Simulation summary

inverse perovskite Ba₃SiO by r2SCAN+rVV10 -> RMS atomic displacement (Ba, a axis, 298 K) 0.130 Å, root-mean-square displacement of barium atoms along b at 298 K 0.124 Å, square root of the c-axis mean-square displacement (MSD) of Ba at 298 K 0.125 Å, RMS atomic displacement (Si, a axis, 298 K) 0.131 Å, root-mean-square displacement of silicon atoms along b at 298 K 0.126 Å, square root of the c-axis mean-square displacement (MSD) of Si at 298 K 0.125 Å
caoxite (CaC₂O₄·3H₂O) by r2SCAN+rVV10 -> RMS atomic displacement (C, a axis, 298 K) 0.123 Å, root-mean-square displacement of carbon atoms along b at 298 K 0.110 Å, square root of the c-axis mean-square displacement (MSD) of C at 298 K 0.105 Å, RMS atomic displacement (O, a axis, 298 K) 0.161 Å, root-mean-square displacement of oxygen atoms along b at 298 K 0.138 Å, square root of the c-axis mean-square displacement (MSD) of O at 298 K 0.132 Å